DFT results

Formula & Functional & Remark & Result \\
\hline
tetragonal AlInP$_2$ (001) [zincblende (100)]/cubic BeTe (100) heterojunction, lattice match 2 & r2SCAN+rVV10 with HSE06 band edges & not checked against measurements & band offset VBM(AlInP$_2$) − VBM(BeTe) -0.79 eV; band offset CBM(AlInP$_2$) − CBM(BeTe) -0.98 eV \\
monoclinic SrAl$_4$O$_7$ (100)/tetragonal NbBO$_4$ (110) heterojunction & r2SCAN+rVV10 with HSE06 band edges & - & band offset VBM(SrAl$_4$O$_7$) − VBM(NbBO$_4$) 1.25 eV; band offset CBM(SrAl$_4$O$_7$) − CBM(NbBO$_4$) 2.54 eV \\
tetragonal MgGeP$_2$ (001)/cubic CrN (100) heterojunction & r2SCAN+rVV10 with HSE06 band edges & - & band offset VBM(MgGeP$_2$) − VBM(CrN) 0.31 eV; band offset CBM(MgGeP$_2$) − CBM(CrN) 0.78 eV \\
tetragonal CuAlSe$_2$ (110)/tetragonal AlGaAs$_2$ (112) [zincblende (110)] heterojunction, lattice match 3 & r2SCAN+rVV10 with dielectric-dependent hybrid r2SCAN band edges & not checked against measurements & band offset VBM(CuAlSe$_2$) − VBM(AlGaAs$_2$) -0.40 eV; band offset CBM(CuAlSe$_2$) − CBM(AlGaAs$_2$) 0.31 eV \\
P-4m2 AlInAs2(001) [zincblende (100)] on Cmce LaOS(201) & r2SCAN+rVV10 with HSE06 band edges & - & band offset VBM(AlInAs$_2$) − VBM(LaOS) 0.60 eV; band offset CBM(AlInAs$_2$) − CBM(LaOS) -0.52 eV \\
cubic AlSb (100)/tetragonal CdSnAs$_2$ (100) heterojunction, lattice match 3 & r2SCAN+rVV10 & not checked against measurements & band offset VBM(AlSb) − VBM(CdSnAs$_2$) 0.21 eV; band offset CBM(AlSb) − CBM(CdSnAs$_2$) 1.46 eV \\
R3c BiAlO3(11-20) on P-43m Cu3TaS4(110) & r2SCAN+rVV10 with HSE06 band edges & - & band offset VBM(BiAlO$_3$) − VBM(Cu$_3$TaS$_4$) -1.73 eV \\
tetragonal AlInP$_2$ (112) [zincblende (110)]/tetragonal InGaP$_2$ (112) [zincblende (110)] heterojunction, lattice match 2 & hybrid DFT (HSE06) & not checked against measurements & band offset VBM(AlInP$_2$) − VBM(InGaP$_2$) -0.24 eV; band offset CBM(AlInP$_2$) − CBM(InGaP$_2$) 0.15 eV \\
F-43m SiGe(110) on F-43m GaAs(110) & r2SCAN+rVV10 with dielectric-dependent hybrid r2SCAN band edges & not checked against measurements & band offset VBM(SiGe) − VBM(GaAs) 0.29 eV; band offset CBM(SiGe) − CBM(GaAs) -0.04 eV \\
rhombohedral ZnSnO$_3$ (11$\bar{2}$0)/cubic AlP (110) heterojunction & r2SCAN+rVV10 with HSE06 band edges & - & band offset VBM(ZnSnO$_3$) − VBM(AlP) -1.62 eV; band offset CBM(ZnSnO$_3$) − CBM(AlP) -0.74 eV \\
P4/nmm SnO(001) on I41/a CaZnF4(001) & r2SCAN+rVV10 with HSE06 band edges & - & band offset VBM(SnO) − VBM(CaZnF$_4$) 5.91 eV; band offset CBM(SnO) − CBM(CaZnF$_4$) -1.67 eV \\
I-42d ZnSnP2(101) on I-42d MgSiAs2(101), fit 2 & hybrid DFT (HSE06) & not checked against measurements & band offset VBM(ZnSnP$_2$) − VBM(MgSiAs$_2$) 0.15 eV; band offset CBM(ZnSnP$_2$) − CBM(MgSiAs$_2$) 0.12 eV \\
cubic InSb (100)/tetragonal InGaSb$_2$ (001) [zincblende (100)] heterojunction, lattice match 4 & r2SCAN+rVV10 & not checked against measurements & band offset VBM(InSb) − VBM(InGaSb$_2$) -0.11 eV; band offset CBM(InSb) − CBM(InGaSb$_2$) -0.08 eV \\
tetragonal CuInTe$_2$ (110)/tetragonal AgAlTe$_2$ (110) heterojunction, lattice match 3 & hybrid DFT (HSE06) & this method missed its lab check & band offset VBM(CuInTe$_2$) − VBM(AgAlTe$_2$) 0.48 eV; band offset CBM(CuInTe$_2$) − CBM(AgAlTe$_2$) -0.65 eV \\
cubic GeTe (110)/orthorhombic ZrO$_2$ (110) heterojunction & r2SCAN+rVV10 with HSE06 band edges & - & band offset VBM(GeTe) − VBM(ZrO$_2$) 3.60 eV; band offset CBM(GeTe) − CBM(ZrO$_2$) -1.62 eV \\
I41/amd TiO2(101) on P21/m ZrS3(001) & r2SCAN+rVV10 with HSE06 band edges & - & band offset VBM(TiO$_2$) − VBM(ZrS$_3$) -1.51 eV; band offset CBM(TiO$_2$) − CBM(ZrS$_3$) 0.12 eV \\
rhombohedral RbYS$_2$ (0001)/rhombohedral NaHoS$_2$ (0001) heterojunction & r2SCAN+rVV10 with HSE06 band edges & 4f levels left out & band offset VBM(RbYS$_2$) − VBM(NaHoS$_2$) -0.09 eV; band offset CBM(RbYS$_2$) − CBM(NaHoS$_2$) 0.02 eV \\
tetragonal AgGaS$_2$ (110)/tetragonal ZnGeP$_2$ (110) heterojunction & r2SCAN+rVV10 with HSE06 band edges & this method missed its lab check & band offset VBM(AgGaS$_2$) − VBM(ZnGeP$_2$) -0.75 eV; band offset CBM(AgGaS$_2$) − CBM(ZnGeP$_2$) -0.34 eV \\
orthorhombic BaTiO$_3$ (010)/trigonal SrMg$_2$As$_2$ (0001) heterojunction & r2SCAN+rVV10 with HSE06 band edges & - & band offset VBM(BaTiO$_3$) − VBM(SrMg$_2$As$_2$) -3.31 eV; band offset CBM(BaTiO$_3$) − CBM(SrMg$_2$As$_2$) -1.65 eV \\
tetragonal ZnSnP$_2$ (110)/cubic Si (110) heterojunction & r2SCAN+rVV10 with dielectric-dependent hybrid r2SCAN band edges & not checked against measurements & band offset VBM(ZnSnP$_2$) − VBM(Si) -0.25 eV; band offset CBM(ZnSnP$_2$) − CBM(Si) 0.42 eV \\
trigonal ThCu$_2$P$_2$ (0001)/rhombohedral BaSiF$_6$ (11$\bar{2}$0) heterojunction & r2SCAN+rVV10 with HSE06 band edges & - & band offset VBM(ThCu$_2$P$_2$) − VBM(BaSiF$_6$) 5.79 eV; band offset CBM(ThCu$_2$P$_2$) − CBM(BaSiF$_6$) -4.17 eV \\
F-43m AlP(110) on Fm-3m PbS(100) & r2SCAN+rVV10 with HSE06 band edges & - & band offset VBM(AlP) − VBM(PbS) -0.54 eV \\
cubic SiGe (110)/cubic CaF$_2$ (110) heterojunction & r2SCAN+rVV10 with HSE06 band edges & - & band offset VBM(SiGe) − VBM(CaF$_2$) 7.42 eV; band offset CBM(SiGe) − CBM(CaF$_2$) -1.06 eV \\
tetragonal CdSnP$_2$ (110)/rhombohedral KErTe$_2$ (10$\bar{1}$1) heterojunction & r2SCAN+rVV10 with HSE06 band edges & 4f levels left out & band offset VBM(CdSnP$_2$) − VBM(KErTe$_2$) -0.13 eV; band offset CBM(CdSnP$_2$) − CBM(KErTe$_2$) -0.57 eV \\